DFT results

Q: What does DFT-LDA give for a neutral Ga-on-I antisite (next to 2 Ga, 3 K and 1 Na) in monoclinic Ga1 I4 K2 Na1 in P2/m, No. 10 (32-atom cell, from the pure elements) (remark: doubtful: it includes the strain energy of another functional's geometry)?
A: The formation energy is 4.97 eV.

Task: estimate the HSE06 hybrid DFT result for a (100) surface slab of Mo6 Ta2 W1 (about 12 Å thick (on the ordered crystal's own axes), with Ti for the outermost Mo).
Answer: calculated band-gap energy 0.00 eV